Q: What does rev-vdW-DF2 give for SiF$_{3}$N(CH$_{3}$)$_{2}$ adsorbed on the NiSi (010) facet terminated by nickel and silicon (b axis shortest, c axis longest)?
A: The shortest bond from adsorbate N to surface Si is 2.17 Å, the C-N bond length within the adsorbate is 1.50 Å, the N-Si bond length within the adsorbate is 1.78 Å and the longest Si-F bond length within the adsorbate is 1.59 Å.

Q: What does rev-vdW-DF2 give for the surface species SiH$_{3}$N(C(CH$_{3}$)(NCH$_{3}$))(CH$_{3}$) on mixed-terminated (Co/Si) CoSi$_{2}$(110) (remark: some starts fell apart, so it may be short-lived)?
A: The shortest bond from adsorbate N to surface Si is 1.94 Å, the shortest bond from adsorbate N to surface Co is 2.23 Å, the longest C-N bond length within the adsorbate is 1.49 Å, the C-C bond length within the adsorbate is 1.49 Å, the N-Si bond length within the adsorbate is 1.85 Å and the longest Si-H bond length within the adsorbate is 1.51 Å.